When Ra2AcNbO6 (space group C2/m) is calculated with HSE06 hybrid DFT, the cell volume per atom is 17.2 Å³/atom.
When LiMgAgSn (space group F-43m) is calculated with r2SCAN meta-GGA, the cell volume per atom is 19.2 Å³/atom.
When B2 MgRh is calculated with r2SCAN meta-GGA, the crystal density is 7.16 g/cm³, the cohesive energy per atom is 4.04 eV/atom and the N(E_F) is 0.45 per eV per atom.
When NaGa4Br5 (space group Cmcm) is calculated with HSE06 hybrid DFT, the computed VBM–CBM gap is 1.86 eV.